1. Ag₂Cu₂ZnCd [#44]: SCAN (remark: doubtful: it includes the strain energy of another functional's geometry) energy of mixing from AgCuCd and AgCuZn in the Imma structure 0.635 meV/atom